Calculated properties

Within DFT-PBEsol, Heusler TiRu2Al in Fm-3m is found to have a lowest zone-center optical phonon frequency (negative if imaginary) of 190.8 cm^-1.
BiPbAu in #216 was studied in DFT-PBEsol, where its lowest zone-center optical phonon frequency (negative if imaginary) equals 73.69 cm^-1.
Within PET-OMAD-S (machine-learned potential), VTi3C2N2 in #99 is found to have a lowest zone-center optical phonon frequency (negative if imaginary) of 186.3 cm^-1.
Within DFT (r2SCAN), zinc blende mercury selenide ((111)-plane biaxial strain: -3%) is found to have a lowest zone-center optical phonon frequency (negative if imaginary) of 121.9 cm^-1.
Within SevenNet-l3i5 (machine-learned potential), BaB2HfO6 in R-3c is found to have a lowest zone-center optical phonon frequency (negative if imaginary) of 47.38 cm^-1.
zinc metasilicate in #38 was studied in DFT (r2SCAN), where its lowest zone-center optical phonon frequency (negative if imaginary) equals 77.30 cm^-1, its average κL at 300 K equals 9.513 W/m-K and its κl,avg (300 K, no isotope scattering) equals 9.622 W/m-K.
Ca4N2HI in #166 was studied in DFT (r2SCAN), where its lowest zone-center optical phonon frequency (negative if imaginary) equals 64.28 cm^-1, its mean high-frequency relative permittivity equals 5.061, its static refractive index n(0) averaged over directions equals 2.250 and its birefringence Δn (ne − no) equals -0.013.
Within DFT-PBEsol, ZrGeO4 in I41/a (+1.6% biaxial strain in the (100) plane) is found to have a lowest zone-center optical phonon frequency (negative if imaginary) of 156.9 cm^-1.
TaW2 in #63 was studied in HISS, where its lowest zone-center optical phonon frequency (negative if imaginary) equals 130.4 cm^-1.
Within DFT-PBEsol, CaAlNbIr2 in I-4m2 is found to have a lowest zone-center optical phonon frequency (negative if imaginary) of 119.2 cm^-1, a phonon-limited in-plane resistivity ρab at 300 K of 51.07 μΩ cm, a phonon-induced electrical resistivity in the c direction at 300 K of 43.73 μΩ cm, an electron-phonon coupling parameter of 0.493 and a mean free path le of conduction electrons at 300 K of 3.462 nm.
ordered Cs0.5K0.5Br0.5I0.5 in #160 was studied in PET-OMat-S (machine-learned potential), where its lowest zone-center optical phonon frequency (negative if imaginary) equals 48.01 cm^-1.
Within hybrid DFT (HSE06), SnAgSb in #216 is found to have a lowest zone-center optical phonon frequency (negative if imaginary) of 39.84 cm^-1.